Calculated properties

r²SCAN+rVV10//rev-vdW-DF2 gives the surface reaction HCOOH_ads → HCOO_ads + H_ads on Mo(110) with 1.8 × 10¹⁴ cm⁻² of preadsorbed CH₂CHCHCH₂ (1.12 nm² cell) (remark: not checked against measurements; the layer has a lower arrangement that the search missed) an energy change of the surface reaction, each species adsorbed on its own of -1.62 eV. optB88-vdW//rev-vdW-DF2 gives the reaction SiCl2F2* → SiClF2* + Cl* on Si-terminated Mo5Si3(110) (remark: not checked against measurements) an energy change of the surface reaction, each species adsorbed on its own of -1.38 eV. HSE06-D3(BJ)//r²SCAN+rVV10 predicts that the reaction O-H* + VCp2 → O-V(C5H5)* + CpH (first ligand exchange) on hydroxylated (101) surface of α-cristobalite SiO₂, 4.9 OH nm⁻², all single silanols (1.63 nm² cell) (remark: not checked against measurements; a second program differs on some of this step's energies) has a reaction energy ΔE, separated reactants → separated products of 0.81 eV, a pre-desorption reaction energy, from separated reactants to adsorbed products of -0.27 eV and a desorption energy of the volatile product of 1.08 eV. r²SCAN+rVV10//rev-vdW-DF2 predicts that the reaction Ir(CH2CH)(C2H4)* → Ir(CH2CH)* + C2H4* on Ir(100) (remark: this method puts whole depositions too far uphill) has an energy change of the surface reaction, each species adsorbed on its own of 0.23 eV.